Simulation summary

crystal & symmetry & case & theory & remark & result \\
\hline
amorphous SiO2 with 4.1 OH per nm² & - & etch step (*O)3SiF + CHF3(g) → (*O)2SiF2 + *OCHF2 (CHF3 breaking the Si-O back bond), at the Si that starts bonded to F at 1.58, O at 1.60, O at 1.61 and O at 1.63 Å, whose 1.63 Å bond breaks, 1.45 nm² cell & HSE06-D3(BJ)//r2SCAN+rVV10 with a CCSD(T) cluster correction & r2SCAN+rVV10 missed its lab check on barriers; one patch of a glass that a learned potential made; one site of one small amorphous model; the reference surface relaxed to a lower form; the saddle may be that of another motion; the surface is metastable, as it has a lower form & reaction barrier measured from the adsorbed initial state 2.52 eV; ΔE$_{TS}$ vs. isolated reactants 2.22 eV; reverse barrier 3.59 eV; ΔE‡_overall (maximum of E$_{j}$ − E$_{i}$ with state j after state i) 2.52 eV \\
low-density amorphous InGaZnO$_{4}$ (4.75 g/cm³) & - & In atom (bonded to 5 O; 3.82 Å from the defect) at an O vacancy holding one H (charge +1; as H on metal; the missing O was bonded to 2 In and 1 Ga; nearest metals Ga at 1.7 Å, In at 2.1 Å, Zn at 3.3 Å, In at 3.4 Å and In at 3.6 Å) & HSE06 on r2SCAN geometries & such values missed their lab check, which had only other elements; a learned potential made the glass; includes a lasting rearrangement of the glass & ¹¹⁵In NMR quadrupolar coupling parameter C_Q -113 MHz \\
Ge_In point defect in suspended monolayer InSe & - & - & rev-vdW-DF2 & such values missed their lab check & (+/0) donor level above the valence band 1.02 eV; (+/0) donor level below the conduction band 0.44 eV; defect level ε(+1/0) with respect to the vacuum level -5.13 eV; (0/-) acceptor level above the valence band 1.66 eV; (0/-) acceptor level below the conduction band -0.20 eV; defect level ε(0/-1) with respect to the vacuum level -4.50 eV \\
amorphous In-Ga oxide (In:Ga = 1:1) & - & Ga atom (with a share of the trapped electrons; neighbours O at 1.89, 1.93 and 1.96 Å; nearest metal In at 2.77 Å; 1.69 Å from the defect) at an O vacancy holding one H (charge -1; as H on metal; the missing O was bonded to 3 In and 1 Ga; nearest metals Ga at 1.7 Å, In at 1.8 Å, In at 2.5 Å, Ga at 3.6 Å and Ga at 3.7 Å) & r2SCAN & not checked against measurements; a learned potential made the glass; metals trap two of the electrons, and in HSE06 such forms are almost never as stable as charge +1; without the cell's charged background, about 0.2 eV higher per unit of positive charge; with the core hole its sign may differ & Ga 1s binding energy shift without final-state effects, relative to the Ga average in the defect-free film 0.06 eV; initial-state chemical shift of the Ga 1s XPS binding energy from the same atom's defect-free value -0.24 eV \\
dipolar dissociation (DD) channel e⁻ + YCl$_{2}$(SH) → [SH]⁻ + [YCl$_{2}$]⁺ + e⁻ (gas phase) & - & - & CCSD(T)//ωB97X-D3(BJ) & not checked against measurements & thermochemical threshold at 0 K 8.42 eV \\
β-Ga$_{2}$O$_{3}$ (C2/m) containing Mo_Ga defects at 6.3×10²⁰ cm⁻³ (1.67% of all Ga sites) & - & periodic array of neutral dopants, site beside 6 O, at the undoped r2SCAN lattice, no spin-orbit coupling & TASK on r2SCAN geometries & not checked against measurements & calculated mean energy of the second-lowest majority-spin impurity band in the gap (above the valence band edge) 2.84 eV; calculated bottom of the second-lowest majority-spin impurity band in the gap (above the valence band edge) 2.83 eV; calculated top of the second-lowest majority-spin impurity band in the gap (above the valence band edge) 2.85 eV; filling of the second-lowest majority-spin impurity band in the gap 100 %; share on Mo of the second-lowest majority-spin impurity band in the gap 79 %; projected weight on the molybdenum dopant's neighbours of the second-lowest majority-spin impurity band in the band gap 15 % \\
gas-phase electron-impact dissociative ionization Al(SiH$_{3}$)$_{2}$ + e⁻ → SiH$_{3}$⁺ + Al(SiH$_{3}$) + 2e⁻ & - & - & B2GP-PLYP-D3(BJ)//ωB97X-D3(BJ) & not checked against measurements & thermochemical threshold at 0 K 9.70 eV \\
TiN(100) (clean surface) & - & reaction RuO4 → RuO3* + O* at a full inhibitor layer of acetylacetone (enol) (bound by Hacac → C5H7O2* + ½ H2; 3.4 per nm²), 1.78 nm² cell, gas at 10 Pa & transition-state theory on optB88-vdW//r2SCAN+rVV10 & not checked against measurements; each molecule is taken to wait as the bound ion; from a constrained structure, not a true saddle; its electronic state is in doubt; the adsorbed precursor is ionized, so this holds only at about one per cell; the rate leaves out the wait in a deeper state, so may be far too fast; the top may be a constrained point on the way into the layer; with estimated vibrations & Arrhenius activation energy for reaction from the adsorbed state (250 °C) 1.06 eV; log10(k/s⁻¹) from the adsorbed state at 250 °C 1.8 \\
clean (100) facet of the cubic polymorph of TaN (distorted structure) & - & C atom (bonded to O and Mo, and to 2 Ta of the surface; one of 2 alike) of intact adsorbed Mo(CO)6, coverage 0.65 per nm² & PBEsol ΔSCF on r2SCAN+rVV10 geometries & its lab check passed, but had no case like this; the thin slab distorts; the surface is metastable, as it has a lower form; the slab is probably too thin, so it may be 0.4 eV off & C 1s core-level binding energy relative to E$_{F}$ (calibrated against one experimental peak) 284.60 eV \\
reaction Ir(CH3C(O)CHC(CH2)O)(acac)2* → Ir(acac)2* + CH3C(O)CHC(CH2)O* on Si-terminated IrSi(011) (axes b < a < c) & - & acac: acetylacetonate & rev-vdW-DF2 & this method missed its lab check; the barrier may be too low, as DFT didn't follow the whole path; DFT didn't follow the whole path & barrier height from the adsorbed reactant to the transition state 1.12 eV \\
WSi$_{2}$ & I4/mmm, tetragonal & Mo impurity, rich limits set by the pure elements or spontaneous vacancies, ignoring other compounds & optB86b-vdW on r2SCAN geometries & the same calculation in r2SCAN missed its lab check; may not be converged with the cell's size; this route is in doubt & equilibrium activation energy for diffusion by the W vacancy mechanism, relative to its most stable site (W-rich limit) 9.57 eV; activation energy for W-vacancy-mediated diffusion at equilibrium under Si-rich conditions, referenced to the most stable site 8.65 eV \\
4H-SiC(0001), with one OH on each top Si atom & - & C atom (in C5H9N2, which has no bond to the surface; bonded to H and 2 N) of reacted 1,3-dimethylimidazol-2-ylidene (turned into C5H9N2 (with H from the slab, with no bond to the surface)), coverage 1.02 per nm² & PBEsol ΔSCF on r2SCAN+rVV10 geometries & not checked against measurements; an idealized termination; other products may be lower & core-level C 1s binding-energy shift (relative to C bonded to 2 N in gaseous IMe) 2.33 eV \\
gaseous V(OiPr)3 & - & name: triisopropoxovanadium & ωB97M-V//ωB97X-D3(BJ) & the singlet is spin-contaminated, so the true gap may differ much & S–T gap E$_{singlet}$ − E$_{triplet}$ (without ZPVE) 0.25 eV \\
contact between two (111) faces of Al$_{3}$Sc in the L12 structure with 3.5 chlorine atoms per square nanometer in between & - & listed from the bottom up, close-packed rows parallel, the two leads aligned & r2SCAN & an idealized interface & net Bader charge per unit area of the Cl -3.3 e/nm² \\
gas-phase ligand-exchange reaction NbBr$_{5}$ + Al(C$_{2}$H$_{5}$)$_{3}$ → Nb(C$_{2}$H$_{5}$)Br$_{4}$ + Al(C$_{2}$H$_{5}$)$_{2}$Br & - & - & ωB97X-D3(BJ) & - & TS entropy at 298 K and 1 bar relative to separated reactants (singlet pathway, step 2 of 2) -210.3 J/(mol K); vibrational zero-point term in H(TS) − H(separated reactants) for elementary step 2 of 2 along the singlet route 8.1 kJ/mol \\
one Ti adatom on free-standing monolayer h-BN with a four-atom hole (one N and its three neighbours) whose 6 rim atoms are replaced by O & - & where it lands & r2SCAN+rVV10 & - & QTAIM charge of Ti 1.00 e; Hirshfeld moment on Ti 2.08 μB; net spin moment 2 μB; shortest Ti-O distance 2.10 Å; shortest Ti-B distance 2.20 Å \\
reaction VO$_{2}$Br(g) + e⁻ → VO$_{2}$(g) + Br⁻(g) & - & - & PBE0-D3(BJ)//ωB97X-D3(BJ) & not checked against measurements & thermochemical threshold at 0 K 0.29 eV \\
a free-standing (100) film of 6 cation layers cut from polar orthorhombic (Pca21) ZrO2 & - & polar axis c, at +1.5% biaxial strain, bare & one-shot HSE06 on r2SCAN+rVV10 orbitals and geometries & not checked against measurements; it may have no barrier to the lower form; only metastable; the k-mesh can miss a band edge & ionisation potential averaged over the two faces 8.18 eV; depth of the conduction band minimum below the vacuum level, averaged over both faces 3.06 eV; calculated band-gap energy (counting any surface states) 5.11 eV \\
Ga$_{2}$O$_{3}$ in the amorphous state & - & O atom (bonded to 3 Ga; 3.26 Å from the defect) at interstitial H (charge +1; as a hydroxyl; nearest metals Ga at 2.4 Å, Ga at 2.4 Å, Ga at 2.7 Å, Ga at 2.7 Å and Ga at 2.7 Å) & r2SCAN & such values missed their lab check; a learned potential made the glass & ¹⁷O quadrupolar coupling constant C_Q 6.23 MHz; quadrupolar asymmetry parameter η$_{Q}$ 0.18 \\
adlayer of atomic Pt on Si-terminated PtSi(011) (axes b < a < c) & - & 1.58 nm² cell & rev-vdW-DF2 & the surface itself rearranges; at best metastable in rev-vdW-DF2; lies above a mixture of thinner and denser layers in rev-vdW-DF2 & φ (coverage 5.1 nm⁻²) 5.22 eV; mean Bader partial charge summed over each adsorbate, at 5.1 adsorbates per square nanometer -0.59 e \\
gaseous SnH2(CO)⁻ & - & doublet, anion of: carbonyldihydridotin & ωB97X-D3(BJ) & - & Sn(center)–H(ligand) distance 1.781 Å; Sn–C distance 2.404 Å; narrowest C–Sn–H angle 90 °; maximum bond angle θ(C-Sn-H) 92 °; ∠H–Sn–H 93 ° \\
amorphous phase of In-Ga-Zn-O with 2:1:1 cation stoichiometry & - & In atom (bonded to 5 O; 3.27 Å from the defect) at interstitial H (charge +1; as a hydroxyl; nearest metals Zn at 2.5 Å, In at 2.6 Å, In at 2.7 Å, In at 2.9 Å and In at 3.2 Å) & LAK on r2SCAN geometries & such values missed their lab check, which had only other elements; a learned potential made the glass; the sign means little, as η is near 1 & ¹¹⁵In NMR quadrupolar coupling parameter C_Q 179 MHz \\
hydrogenated amorphous silicon carbonitride (SiCN:H) with 39% H (modelled as Si36N22C28H54) & - & reaction Si-N + HCl → Si-Cl + H-N of one molecule with one Si-N bond, at one 1.77 Å bond picked as typical, with the attacked Si bonded to 3 N and 1 C, and the leaving N to 3 Si at angles of 118° and 122° to the bond & transition-state theory on r2SCAN+rVV10 & not checked against measurements; the glass is a bond-switching model; the highest of 2 saddles; rough, as the saddle's unstable mode wasn't resolved; no tunnelling or back reaction & base-10 logarithm of the per-bond reaction rate in s⁻¹ under equilibrium with the gas phase (p = 1 bar, T = 400 °C) 1.8; base-10 logarithm of the per-bond reaction rate in s⁻¹ under equilibrium with the gas phase (p = 1 bar, T = 900 °C) 3.3 \\
Si(001)-(2×1) with SB steps having rebonded edges and H passivation away from the reaction site & - & reaction GeH3C4H9(g) → GeH2C4H9* + H* (dissociative adsorption) at two neighbouring rebonded atoms at a step's foot (bare Si and bare Si), 4.73 nm² cell & HSE06-D3(BJ)//r2SCAN+rVV10 & r2SCAN+rVV10 missed its lab check on barriers; the saddle may be that of another motion & activation energy with respect to the adsorbed reactant 0.19 eV; energy of the transition state above the separated reactants -0.59 eV; reverse barrier 2.42 eV; overall barrier height, largest energy difference between any state and a later, higher one 0.19 eV \\